{"formula": "polar orthorhombic hafnium oxide", "sg": "Pca21", "case": "N substituting for O paired with N substituting for O, charge -1, spin 1/2, on the O site with 3 Hf at a mean 2.10 Å and the O site with 4 Hf at a mean 2.18 Å, about C1 symmetry, nucleus: Hf with 6 O at 2.02 to 2.24 Å and 1 N at 2.17 Å, 2.17 Å from the atom with the most spin", "xc": "PBEsol on HSE06 geometries", "remark": "this charge is never the stable one; the electron may be partly the host's own; the isotropic part lacks core polarization", "¹⁷⁷Hf isotropic hyperfine parameter a_iso [MHz]": -15.7, "¹⁷⁷Hf anisotropic hyperfine parameter b (A∥ = a + 2b) [MHz]": -0.52}